Computed values

## Ti5TaFe6 [No. 71]
v2-sregTM results
magnetic moment per atom: 0.02 μ_B/atom